First-principles data

Calculations on an O atom (bonded to 1 In, 2 Ga and 1 Zn; 3.20 Å from the defect) at an O vacancy holding one H (charge +1; as H on metal; the missing O was bonded to 3 In; nearest metals In at 2.1 Å, In at 2.1 Å, In at 2.2 Å, Zn at 2.9 Å and Ga at 3.4 Å) in amorphous InGaZnO4 generated with a cooling rate of 3 K/ps with r2SCAN (remark: not checked against measurements; a learned potential made the glass; without the cell's charged background, about 0.2 eV higher per unit of positive charge; with the core hole its sign may differ) yield a ΔEB(O 1s, initial state) with respect to the pristine-film O average of 0.30 eV and an O 1s binding energy shift without final-state effects, relative to the same atom in the absence of the defect of 0.20 eV.